- NH3 adsorbed on GaAs(100)-(2×2), ending in As dimers with one H each, coverage 0.78 per nm², intact: RPBE-D3//r2SCAN+rVV10 (remark: not checked against measurements) adsorption energy (negative if bound) -0.30 eV
- amorphous InGaZnO_x (In/Ga/Zn molar ratio 3/1/1), O atom (bonded to 1 In and 3 Zn; 2.96 Å from the defect) at an O vacancy holding one H (charge -1; as H on metal; the missing O was bonded to 2 In and 2 Zn; nearest metals Zn at 2.0 Å, In at 2.3 Å, In at 2.4 Å, Ga at 2.5 Å and Zn at 2.6 Å): r²SCAN (remark: such values missed their lab check; a learned potential made the glass; it may ionize in a larger cell; metals trap two of the electrons, and in HSE06 such forms are almost never as stable as charge +1) quadrupole coupling C_Q of ¹⁷O 2.66 MHz, field-gradient asymmetry η 0.41
- Ti(CH3NCH2)* → Ti* + CH3NCH2* step on nitrogen/titanium-terminated TiN(100): harmonic transition-state theory on optB88-vdW//rev-vdW-DF2 (remark: the same calculation in rev-vdW-DF2 missed its lab check on barriers) log10 of the forward rate constant in s⁻¹ (200 °C) -7.1, log10 of the forward rate constant in s⁻¹ (300 °C) -3.6, log10 of the forward rate constant in s⁻¹ (400 °C) -1.2, log10 of the backward rate constant in s⁻¹ (300 °C, per site at unit coverages) 9.6
- InGaZnO4 (IGZO) [P2/m, no. 10], native oxygen interstitial next to a native oxygen interstitial, ordered rows of Ga and Zn, defect charge -2, C1 point symmetry: PBEsol at r2SCAN's lattice (remark: the structure may be metastable in r2SCAN; may depend on the cell's size and k-points) bond length O-O (at the defect) 1.482 Å, mean distance from O to 2 Ga neighbours (for the defect's O nearest to Ga) 1.851 Å
- bare Ru(0001), reaction RuO4 → RuO4* (between the inhibitors) at a full inhibitor layer of CF3COOH (bound by CF3COOH → C2O2F3* + ½ H2; 6.3 per nm²), less one molecule per cell,, 1.57 nm² cell, gas at 10 Pa: transition-state theory on optB88-vdW//r2SCAN+rVV10 (remark: not checked against measurements; from a constrained structure, not a true saddle; the inhibitors move aside, over an unknown barrier; the top may be a constrained point on the way into the layer; with estimated vibrations) log10 of the net rate per site in s⁻¹, ignoring competing reactions (150 °C) -8.1, log10 of the net rate per site in s⁻¹, ignoring competing reactions (250 °C) -6.4, log10 of the net rate per site in s⁻¹, ignoring competing reactions (350 °C) -5.3
- gaseous Ir(OMe)2⁻, triplet, anion of: dimethoxoiridium: PBE0-D3(BJ)//ωB97X-D3(BJ) (remark: the singlet is spin-contaminated, so the true gap is probably about twice this) electronic energy of the singlet relative to the triplet 0.20 eV
- the gas-phase reaction TeMe(OiPr) → TeMe + OiPr: ωB97M-V//PBE0-D3(BJ) (remark: not checked against measurements; spin-orbit coupling is treated only roughly) bond dissociation enthalpy at 298 K 211.6 kJ/mol, Gibbs energy of reaction at 298 K and 1 bar 163 kJ/mol, Gibbs energy of reaction at 500 K and 1 bar 128 kJ/mol, Gibbs energy of reaction at 700 K and 1 bar 93 kJ/mol
- lone tungsten adatom on suspended monolayer 1H-MoSe2 with one oxygen dopant replacing an Se atom of the upper face: rev-vdW-DF2 on r2SCAN+rVV10 geometries (remark: not checked against measurements; the top is a crossing of two electronic states; a lower state that displaces an atom of the sheet isn't counted) barrier to pass through the sheet from its deepest site 2.87 eV